DFT (r2SCAN) predicts that the (10-10) surface of CaCu5 (P6/mmm) (ending in Cu over 2 Cu) has a work function Φ of 4.5 eV. DFT (r2SCAN) gives the intermetallic ScVPt2Sn2 (011) surface (Pmn21) (top layer Pt0.5Sn (out of ScPtSn), then VPtSn) a work function Φ of 4.3 eV. DFT (r2SCAN) predicts that the intermetallic TaNb4Mo5 (001) surface (P4/mmm) (top layer half a plane of Nb, then Mo and Ta) has a work function Φ of 3.5 eV. DFT (r2SCAN) gives the intermetallic Sc6Pd7Al16 (110) surface (Fm-3m) (top layer 2 Al, then 2 Sc) a work function Φ of 4.0 eV. r2SCAN+rVV10 gives the (20-1) face of tantalum rhodium sulfide Ta2RhS6 (C2/m) (top layer S, then 2 S) a work function Φ of 6.2 eV. DFT (r2SCAN) predicts that the (0001) face of strontium iridium phosphide SrIr2P2 (P3221) (top layer P, then SrIr) has a work function Φ of 3.6 eV. DFT (r2SCAN) gives the (110) surface of MoGa4 (Im-3m) (ending in half a plane of Ga over MoGa2) a work function Φ of 4.5 eV. r2SCAN+rVV10 gives the (10-11) face of mercury cadmium telluride Hg4CdTe5 (P3m1) (top layer Te, then Te, Hg, Hg, Te, Te and Cd) a work function Φ of 4.9 eV. r2SCAN+rVV10 gives the AsIn4Sb3 (111) surface (P-43m) (top layer 3 In, then Sb3As) a work function Φ of 4.4 eV. DFT (r2SCAN) predicts that the (210) surface of YbAu (Pnma) (ending in Au over Yb) has a work function Φ of 3.2 eV. DFT (r2SCAN) gives the tetragonal pentamolybdenum trisilicide (110) surface (top layer 2 Mo, then Si) a work function Φ of 4.5 eV. DFT (r2SCAN) predicts that the (10-11) face of hafnium tantalum carbide Hf4TaC5 (R-3m) (top layer half a plane of C, then Hf, C, Hf, C and Ta) has a work function Φ of 4.0 eV. DFT (r2SCAN) predicts that the intermetallic Sc4Ni2IrCu (0001) surface (R-3m) (top layer half a plane of Cu, then Sc) has a work function Φ of 3.2 eV. DFT (r2SCAN) gives the (101) face of platinum gallium phosphide Pt5GaP (P4/mmm) (top layer Pt, then Pt and GaP) a work function Φ of 5.0 eV. DFT (r2SCAN) gives the AsC2Sc4 (001) surface (Cmcm) (top layer Sc, then C) a work function Φ of 2.9 eV. DFT (r2SCAN) gives the (101) surface of Sr2Pt2Cd (Immm) (ending in Sr over 2 Pt) a work function Φ of 2.1 eV. DFT (r2SCAN) gives the (101) surface of LaMgPdGe2 (I-4m2) (ending in La over Pd) a work function Φ of 2.1 eV. DFT (r2SCAN) predicts that the (110) face of copper silicide Cu7Si (Fm-3m) (top layer half a plane of Cu, then Cu3Si) has a work function Φ of 4.5 eV. DFT (r2SCAN) predicts that the (010) surface of ZrBi (Cmcm) (ending in Bi over 2 Bi) has a work function Φ of 4.3 eV. DFT (r2SCAN) predicts that the intermetallic Y6PdZn5 (011) surface (Immm) (top layer Y, then Zn and Y) has a work function Φ of 3.1 eV. DFT (r2SCAN) predicts that the Ir2MgRuY3Zn2 (011) surface (Amm2) (top layer Mg, then YRuZn) has a work function Φ of 3.2 eV. DFT (r2SCAN) gives the intermetallic MoAl4 (010) surface (Cm) (top layer Al, then 2 Al) a work function Φ of 4.0 eV. DFT (r2SCAN) gives the (001) face of calcium bismuth platinum oxide Ca2BiPtO6 (P21/c) (top layer O, then 2 Ca) a work function Φ of 3.5 eV. DFT (r2SCAN) predicts that the intermetallic SrCa2LaAu4 (10-11) surface (R-3m) (top layer half a plane of Sr, then Au) has a work function Φ of 2.9 eV.